With r2SCAN+rVV10, we obtain for Np3Pb2S8 in #12 a Pb 6s orbital occupancy per atom of 1.9, a band center ε_6s − E_VBM of occupied Pb states of -7.01 eV, a Pb 6p orbital occupancy per atom of 1.4, a Np 6d orbital occupancy per atom of 2.3, a Np 5f orbital occupancy per atom of 3.9 and a band center ε_5f − E_VBM of occupied Np states of -0.93 eV.
With r2SCAN+rVV10, we obtain for Sb8Se9 in #166 a stiffness coefficient c11 of 90.8 GPa, a stiffness coefficient c12 of 26.2 GPa, a stiffness coefficient c13 of 22.4 GPa, a stiffness coefficient c33 of 33.2 GPa, a stiffness coefficient c44 of 20.2 GPa and a stiffness coefficient c14 of -10.8 GPa.